Calculated properties

Compound  Space group  Case  experiment  Method  Result
PaO2  Fm-3m  -  density = 10.45 g/cm³ (298 K)  DFT (PBE)  density 10.77 g/cm3; energy relative to the most stable decomposition products -94 meV atom⁻¹; cohesive energy per atom 7.95 eV per atom; electronic density of states at the Fermi level N(E_F) 0.94 per eV per atom
MoSTi  No. 129  -  -  rev-vdW-DF2  density 6.15 g/cm3; energy relative to the most stable decomposition products 128 meV atom⁻¹; electronic density of states at the Fermi level N(E_F) 0.43 per eV per atom
Au₂OZr₆  No. 139  -  -  DFT (PBE)  density 9.09 g/cm3; energy relative to the most stable decomposition products -10 meV atom⁻¹; cohesive energy per atom 6.05 eV per atom; electronic density of states at the Fermi level N(E_F) 0.67 per eV per atom
Na₈O₅  No. 65  -  -  DFT (r2SCAN)  density 2.44 g/cm3; cohesive energy per atom 3.02 eV per atom
Ho2ScNi2  C2/m  -  -  DFT (r2SCAN)  density 7.94 g/cm3; energy relative to the most stable decomposition products 23 meV atom⁻¹; electronic density of states at the Fermi level N(E_F) 0.87 per eV per atom
CsF₄Li₃  No. 190  -  -  DFT (r2SCAN)  density 3.12 g/cm3; energy relative to the most stable decomposition products 44 meV atom⁻¹; cohesive energy per atom 4.17 eV per atom
PbPt₂Sn  No. 187  -  -  DFT (r2SCAN)  density 13.99 g/cm3; energy relative to the most stable decomposition products 25 meV atom⁻¹; cohesive energy per atom 4.80 eV per atom; electronic density of states at the Fermi level N(E_F) 0.39 per eV per atom
CsO₃Pa  No. 12  -  -  r2SCAN+rVV10  density 6.33 g/cm3; cohesive energy per atom 6.51 eV per atom
BaCeN2  P63/mmc  -  -  DFT (r2SCAN)  density 6.88 g/cm3; energy relative to the most stable decomposition products -102 meV atom⁻¹; cohesive energy per atom 5.17 eV per atom
CrB-type IrTh  -  -  -  DFT (PBE)  density 14.91 g/cm3; energy relative to the most stable decomposition products -157 meV atom⁻¹; cohesive energy per atom 7.81 eV per atom; electronic density of states at the Fermi level N(E_F) 0.64 per eV per atom
InLaPtSn₂  No. 129  -  -  DFT (PBEsol)  density 9.15 g/cm3; electronic density of states at the Fermi level N(E_F) 0.35 per eV per atom
In2TeO6  P321  -  -  DFT (r2SCAN)  density 6.76 g/cm3; energy relative to the most stable decomposition products -96 meV atom⁻¹; cohesive energy per atom 4.26 eV per atom
spinel ZnGa2O4  Fd-3m  -  density = 6.15 g/cm³  DFT (r2SCAN)  density 6.18 g/cm3; energy relative to the most stable decomposition products -54 meV atom⁻¹; cohesive energy per atom 4.66 eV per atom
UIrGa  P-62m  -  -  DFT (r2SCAN)  density 14.62 g/cm3; energy relative to the most stable decomposition products -122 meV atom⁻¹; cohesive energy per atom 5.90 eV per atom; electronic density of states at the Fermi level N(E_F) 0.53 per eV per atom
BaCuGe  No. 194  -  -  r2SCAN+rVV10  density 5.93 g/cm3; energy relative to the most stable decomposition products 82 meV atom⁻¹; cohesive energy per atom 3.89 eV per atom; electronic density of states at the Fermi level N(E_F) 0.69 per eV per atom
Ca₂H₂S₃  No. 166  -  -  DFT (PBEsol)  density 2.18 g/cm3
AgAu₂CsS₂  No. 12  -  -  r2SCAN+rVV10  density 6.92 g/cm3; energy relative to the most stable decomposition products -10 meV atom⁻¹; cohesive energy per atom 3.48 eV per atom
hexagonal YAlO3  P63/mmc  -  YAlO3 (Pnma): density = 5.37 g/cm³ (298 K, Ce-activated)  DFT (r2SCAN)  density 4.63 g/cm3; energy relative to the most stable decomposition products 115 meV atom⁻¹
Ga₈HRh₇  No. 99  no spin  -  DFT (r2SCAN)  density 9.88 g/cm3; cohesive energy per atom 4.52 eV per atom; electronic density of states at the Fermi level N(E_F) 0.285 per eV per atom
AcPtP  I41md  -  -  DFT (r2SCAN)  density 11.01 g/cm3; energy relative to the most stable decomposition products 9 meV atom⁻¹; cohesive energy per atom 5.68 eV per atom; electronic density of states at the Fermi level N(E_F) 0.42 per eV per atom
CaCdPd  No. 62  -  -  DFT (r2SCAN)  density 6.42 g/cm3; energy relative to the most stable decomposition products -13 meV atom⁻¹; cohesive energy per atom 3.05 eV per atom; electronic density of states at the Fermi level N(E_F) 0.40 per eV per atom
AgCl₄Li₃  No. 160  -  -  DFT (r2SCAN)  density 2.03 g/cm3
CaMgF4  C2/c  -  -  DFT (r2SCAN)  density 3.18 g/cm3; energy relative to the most stable decomposition products 36 meV atom⁻¹; cohesive energy per atom 5.22 eV per atom
NdNiRuSb₂  No. 129  -  -  DFT (r2SCAN)  density 8.95 g/cm3; energy relative to the most stable decomposition products 28 meV atom⁻¹; electronic density of states at the Fermi level N(E_F) 0.50 per eV per atom